| crystal | space group | system | method | result |
|---|---|---|---|---|
| Heusler Ru₂MnGa | Fm3̄m | - | r²SCAN | formation energy -0.34 eV/atom |
| Sr3CaRh | C2/m | - | r²SCAN | mean Bader charge (Sr) 0.84 e; mean Bader charge (Ca) 0.45 e; mean Bader charge (Rh) -2.98 e |
| KTlMgBr4 | P21/m | - | r2SCAN+rVV10 shifted to the HSE06 gap | onset of direct absorption at 1 per μm 5.14 eV; calculated onset above band gap 0.17 eV; onset of direct absorption at 10 per μm 5.35 eV; direct absorption at 589 nm 0.00 per μm; efficiency of an ideal solar cell 0.5 μm thick by direct absorption 0.0 % |
| YMgIrPd | F4̄3m | - | r²SCAN | interband ε2 (3 eV) 6.4; interband ε2 (5 eV) 6.8 |
| AgCuF6 | P312 | - | r2SCAN shifted to the HSE06 gap | refractive index at long wavelengths 2.28; electronic permittivity 5.21; refractive index at 589 nm 2.58; birefringence at long wavelengths 0.156; birefringence at 589 nm 0.226; onset of direct absorption at 1 per μm 2.95 eV |
| Ni₈GeSi₇ | P1̄ | - | r²SCAN | electrons per atom (filled shells, Si 3p) 2.9; band centre from the Fermi level (filled shells, Si 3p) -4.70 eV |
| V₆RhIr | Pm3̄ | 193Ir nuclear gamma resonance (NGR) spectrum | r²SCAN | isomer shift against Ir metal (Ir) 2.42 mm/s; quadrupole splitting (Ir) 0.00 mm/s |
| Fe₂IrGa | P4/mmm | - | r²SCAN | mean Bader basin volume (Fe) 10.9 Å³; mean Bader basin volume (Ir) 19.1 Å³; mean Bader basin volume (Ga) 11.7 Å³ |
| Zr₃CuN | Cmcm | - | r²SCAN | shear modulus 74.8 GPa; Young's modulus 193 GPa; Poisson ratio 0.29; density 7.04 g/cm³; hydrostatic bulk modulus 152 GPa; universal anisotropy index 0.15 |
| Ba₂Rh₃PtSn₄ | P4̄m2 | - | r²SCAN | electrons per atom (filled shells, Sn 5s) 1.5; band centre from the Fermi level (filled shells, Sn 5s) -7.60 eV; electrons per atom (filled shells, Sn 5p) 2.8; band centre from the Fermi level (filled shells, Sn 5p) -2.91 eV |
| GeTa(PO4)3 | R3c | - | r²SCAN | formation energy -2.45 eV/atom |
| SrNiSb | P6₃/mmc | - | r2SCAN+rVV10 | states at the Fermi level per eV per atom of its element (Sr 4d) 0.27; states at the Fermi level per eV per atom of its element (Ni 3d) 1.17; states at the Fermi level per eV per atom of its element (Sb 5s) 0.017; states at the Fermi level per eV per atom of its element (Sb 5p) 0.56 |